Crystal, Space group, Functional, Maximum thickness-extensional electromechanical coupling k_t² [%], Maximum longitudinal piezoelectric strain coefficient [pC/N], Maximum longitudinal piezoelectric stress coefficient [C/m2], "Largest thin-film transverse piezoelectric coefficient e31,f [C/m2]", Maximum piezoelectric voltage constant g33 [mV m/N], "(e31,f²/ε)_max [GPa]"
monoclinic LaBiNb₂O₈, C2, r²SCAN, 9.3, 40.6, 2.66, 3.35, 78.2, 24.8